orthorhombic Ta-Nb-Hg-Sn compound Ta5NbHgSn (Pmm2) / PBE / energy of mixing ΔE_mix (reference states: Nb6HgSn and Ta6HgSn, both in space group Pm-3) -1.102 meV/atom